Calculated properties

crystal, symmetry, method, electronic contribution to the dielectric constant, optical index n, birefringence Δn, sub-bandgap reflectance, electronic polarizability [Å³ per formula unit]
triclinic BaFe(BO3)2, "P-1, triclinic", HSE06 hybrid DFT, 5.31, 2.31, 0.947, 0.156, 17.1